First-principles data

Task: estimate the r2SCAN+SOC result for a neutral hafnium antisite on the tantalum site in monoclinic NbTa2HfC4 [No. 12] (periodic cell with 32 atoms).
Answer: N(E) within ~0.4 eV of E_F 0.282 states/eV per atom

Task: estimate the mBJ result for orthorhombic InCdScO4 [No. 74].
Answer: theoretical largest spacing between adjacent energy levels near the Fermi level 3.782 eV and theoretical energy separation between the highest filled and lowest empty states 3.782 eV

Task: estimate the PBE+D3(BJ) result for monoclinic MgH4ZnO4 [No. 10].
Answer: theoretical lowest direct bandgap 3.213 eV

Q: What does PET-OMAD-S (machine-learned potential) give for rhombohedral BiW6Hf6Sb3 [No. 146]?
A: The mean atomic volume is 18 A^3/atom.

Q: What does PET-OMat-S (machine-learned potential) give for a neutral zirconium monovacancy (15-fold site) in orthorhombic AlZr3N [No. 63] (pure-element reservoirs, 30-atom supercell)?
A: The E_form is 3.3 eV.

Q: What does r2SCAN give for monoclinic CSi3 [No. 8]?
A: The mean interatomic distance between carbon and its 4 nearest neighbouring atoms is 1.939 Å.

Q: What does PBE give for a sheet of TaBiSe4?
A: The WF is 5.5 eV.

Q: What does MACE-MPA-0 (machine-learned potential) give for orthorhombic NbTiZr2HfN5 [No. 44]?
A: The mean atomic volume is 11 A^3/atom.

Task: estimate the r2SCAN result for the (010) face of monoclinic Cd2Pb3Se5 [No. 12] (12.0 Å thick layer).
Answer: nearest-neighbor distance averaged over all atoms 2.806 Å, distance between the top and bottom atomic planes of the slab 9.126 Å and shortest interatomic distance 2.723 Å

Task: estimate the PBEsol result for the (11-20) face of rhombohedral AgScS2 [No. 160] (7.4 Å thick layer).
Answer: theoretical energy band gap 1.6 eV

Q: What does PBEsol give for the (0001) face of alpha-quartz SiO2 (7.4 Å thick layer)?
A: The conduction band minimum below the vacuum level is 4.9 eV.
Experimentally, SiO2 (amorphous) has an electron affinity of 0.9 eV (300 K, approximate).

Task: estimate the PBEsol result for orthorhombic PtNiFe4Co6 [No. 42].
Answer: crystallographic density D_x 10.31 g/cc, nearest-neighbor distance averaged over all atoms 2.454 Å, a 5.012 Å, b lattice parameter 7.050 Å, lattice constant c 15.15 Å and mean interatomic distance between nickel and its 12 nearest neighbouring atoms 2.538 Å

Task: estimate the LDA result for a sheet of rhombohedral WSSe [No. 160] (layer count 1) (remark: doubtful).
Answer: conduction band minimum below the vacuum level 3.5 eV

Q: What does PBEsol give for a neutral manganese antisite on the arsenic site in trigonal Mn2SrAs2 [No. 164] (pure-element reservoirs, 30-atom supercell) (remark: not the ground state; doubtful)?
A: The E_form is 3.3 eV.

Q: What does r2SCAN+D3(BJ)-ATM give for the (11-20) face of trigonal InScN2 [No. 156] (3.6 Å thick layer)?
A: The surface energy per unit area is 1.6 J/m2.

Q: What does PBE give for the (010) face of monoclinic Cs2Rb2Se3S3 [No. 8] (8.0 Å thick layer)?
A: The conduction band minimum below the vacuum level is 3.1 eV.